Computed values

We ran GGA-PBEsol on the Y3Ir2NiAl3(10-10) surface (P-62m, hexagonal) (film thickness 17.9 Å) and found that its work function is 3.17 eV.
When HfTaSe3Te (P3m1, trigonal) is calculated with rev-vdW-DF2, the D(E) averaged from about 0.4 eV below to about 0.4 eV above EF is 0.375 states/eV per atom.